DFT results

| Compound | Symmetry | System | Theory | Remark | Result |
|---|---|---|---|---|---|
| elemental selenium (Se) | - | slab cut parallel to the (001) plane, about 11 Å thick, with Te for the outermost Se | HSE12s | doubtful: the cells may differ in a second way, such as a distortion that only some of them made, so their differences needn't come from the stated change | N(E) within ~0.2 eV of EF 0.274 states/eV per atom |
| LaRhNiP2 | P4/nmm | (100) surface, 12.2 Å film | r2SCAN meta-GGA | - | N(E) within ~0.2 eV of EF 0.379 states/eV per atom |
| Sc6ZnAl5 | Cmmm | (010) surface, 21.2 Å film | DFT-LDA | - | N(E) within ~0.2 eV of EF 0.545 states/eV per atom |
| intermetallic Ba₂Sr₆Ca (100) | C2/m, No. 12 | 12.6 Å film | HSEsol | doubtful | N(E) within ~0.2 eV of EF 1.266 states/eV per atom |
| intermetallic TiNi₂Cu | Pmmn, No. 59 | - | optPBE-vdW | - | N(E) within ~0.2 eV of EF 0.546 states/eV per atom |
| Ag₃Br₂Cl₂ (110) | P1̄, No. 2 | 9.2 Å film | vdW-DF2 | - | N(E) within ~0.2 eV of EF 0.740 states/eV per atom |
| HoCo2Si2 | I4/mmm | - | GGA-PBEsol | doubtful | N(E) within ~0.2 eV of EF 1.244 states/eV per atom; spin polarization near EF -57.04 % |
| ordered CaGa₁.₅Al₀.₅ | Cm, No. 8 | - | r2SCAN meta-GGA | - | N(E) within ~0.2 eV of EF 0.291 states/eV per atom |
| barium palladium germanide (BaPd₂Ge) | P6₃/mmc, No. 194 | (112̄0) slab, 10.9 Å film | GGA-PBEsol | doubtful | N(E) within ~0.2 eV of EF 0.677 states/eV per atom |
| copper platinum antimonide (CuPtSb) | F4̄3m, No. 216 | (110) slab, 12.9 Å film | GGA-PBEsol | - | N(E) within ~0.2 eV of EF 0.486 states/eV per atom |
| YPdBC (100) | P4/nmm, No. 129 | 5.6 Å film | HSE06 hybrid DFT | - | N(E) within ~0.2 eV of EF 0.287 states/eV per atom |
| Sr2RhZn | R3m | (11-20) surface, 4.3 Å film | BLYP | doubtful | N(E) within ~0.2 eV of EF 0.685 states/eV per atom |
| intermetallic Ta₂Mn (001) | I4/mmm, No. 139 | 9.7 Å film | r²SCAN+rVV10 | - | N(E) within ~0.2 eV of EF 0.906 states/eV per atom |
| IrPtTe6 | R-3 | (10-10) surface, 9.4 Å film | HSE06 hybrid DFT | - | N(E) within ~0.2 eV of EF 0.327 states/eV per atom |
| intermetallic V₄CrCo (110) | P4/mmm, No. 123 | 6.1 Å film | GGA-PBEsol | - | N(E) within ~0.2 eV of EF 1.312 states/eV per atom; spin polarization near EF 9.78 %; largest local spin magnetic moment μ_spin 0.920 μB |
| platinum iron oxide (PtFeO₂) | R3̄m, No. 166 | (112̄0) slab, 6.9 Å film | WC | - | N(E) within ~0.2 eV of EF 0.883 states/eV per atom; spin polarization near EF -10.32 %; largest local spin magnetic moment μ_spin 3.441 μB |
| intermetallic TiAg₂Cu₃Al₄ | Cm, No. 8 | - | HSE06 hybrid DFT | - | N(E) within ~0.2 eV of EF 0.366 states/eV per atom |
| Au2Cu3 | R-3m | (0001) surface, 10.7 Å film | HSE06 hybrid DFT | - | N(E) within ~0.2 eV of EF 0.213 states/eV per atom |
| intermetallic AuZn | P2₁3, No. 198 | - | r2SCAN meta-GGA | doubtful | N(E) within ~0.2 eV of EF 0.243 states/eV per atom |
| intermetallic HgTl | - | slab cut parallel to the (110) plane, about 11 Å thick, with Li for the outermost Hg | GGA-PBEsol | doubtful | N(E) within ~0.2 eV of EF 0.415 states/eV per atom |
| ordered NiGe₀.₂₅Si₀.₇₅ (010) | Pmn2₁, No. 31 | 10.4 Å film | HSE06 hybrid DFT | doubtful | N(E) within ~0.2 eV of EF 0.243 states/eV per atom |
| intermetallic Mo₂Cr | P3̄m1, No. 164 | - | HSE06 hybrid DFT | - | N(E) within ~0.2 eV of EF 0.461 states/eV per atom; average Fermi velocity 8.242 10⁵ m/s |
| titanium indium nitride (Ti₆In₂N) | P3̄m1, No. 164 | (101̄0) slab, 5.1 Å film | r²SCAN+D3(BJ)-ATM | - | N(E) within ~0.2 eV of EF 1.557 states/eV per atom |
| magnesium vanadium aluminum carbide (MgV₄AlC₂) | P6̄m2, No. 187 | (112̄0) slab, 7.3 Å film | GGA-PBEsol | - | N(E) within ~0.2 eV of EF 0.840 states/eV per atom |